Calculated properties

With r2SCAN, we obtain for K2MgSn [Cmcm] (no spin) a density of 2.35 g/cm³ and a cohesive energy of 1.92 eV/atom. With r2SCAN, we obtain for LiTaWO6 [C2/m] a density of 7.47 g/cm³, an energy above competing phases of 34 meV/atom and a cohesive energy of 6.48 eV/atom. Calculations on rock-salt CaTe [Fm-3m] with r2SCAN+rVV10 yield a density of 4.35 g/cm³, an energy above competing phases of -998 meV/atom and a cohesive energy of 4.29 eV/atom. Experiment gives CaTe (Fm-3m) a density of 4.33 g/cm³ (B1) and a cohesive energy of 662 kJ/mol (heats of formation). Calculations on CsAg2H3 [P-62m] with r2SCAN yield a density of 4.63 g/cm³, an energy above competing phases of 94 meV/atom and a cohesive energy of 2.23 eV/atom.